Simulation summary

- Co5NiLi9Si5O20(010) surface (space group #7), on: cation: r2SCAN+U CO adsorption energy (ΔE_ads) at a cationic metal or metalloid center -1.52 eV, H2O adsorption energy (ΔE_ads) at a cationic metal or metalloid center -0.80 eV, relative energy of adsorption ΔEad(CO) − ΔEad(H2O) at a surface metal or metalloid ion -0.72 eV
- TiFeO3(001) surface (space group #2), on: cation: r2SCAN+U CO adsorption energy (ΔE_ads) at a cationic metal or metalloid center -0.57 eV, H2O adsorption energy (ΔE_ads) at a cationic metal or metalloid center -0.77 eV, relative energy of adsorption ΔEad(CO) − ΔEad(H2O) at a surface metal or metalloid ion 0.20 eV
- IrGa2Cu3O6(10-10) surface (space group #193): r2SCAN meta-GGA CO adsorption energy (ΔE_ads) at a cationic metal or metalloid center -0.48 eV
- WLaO4I(100) surface (space group #7), on: cation: r2SCAN+U CO adsorption energy (ΔE_ads) at a cationic metal or metalloid center -0.36 eV, H2O adsorption energy (ΔE_ads) at a cationic metal or metalloid center -1.04 eV, relative energy of adsorption ΔEad(CO) − ΔEad(H2O) at a surface metal or metalloid ion 0.68 eV
- CaVO2 (space group R-3m), (10-14) surface, on: cation: r2SCAN+U CO adsorption energy (ΔE_ads) at a cationic metal or metalloid center -1.17 eV
- MoNbCuO6(001) surface (space group #4), on: cation: r2SCAN meta-GGA CO adsorption energy (ΔE_ads) at a cationic metal or metalloid center -0.92 eV, H2O adsorption energy (ΔE_ads) at a cationic metal or metalloid center -0.60 eV, relative energy of adsorption ΔEad(CO) − ΔEad(H2O) at a surface metal or metalloid ion -0.32 eV
- Mo3CuCsO10(001) surface (space group #62), on: cation: r2SCAN+U CO adsorption energy (ΔE_ads) at a cationic metal or metalloid center -1.18 eV, H2O adsorption energy (ΔE_ads) at a cationic metal or metalloid center -0.59 eV, relative energy of adsorption ΔEad(CO) − ΔEad(H2O) at a surface metal or metalloid ion -0.59 eV
- Mn5O8(100) surface (space group #12), on: cation: r2SCAN+U CO adsorption energy (ΔE_ads) at a cationic metal or metalloid center -0.59 eV, H2O adsorption energy (ΔE_ads) at a cationic metal or metalloid center -0.96 eV, relative energy of adsorption ΔEad(CO) − ΔEad(H2O) at a surface metal or metalloid ion 0.38 eV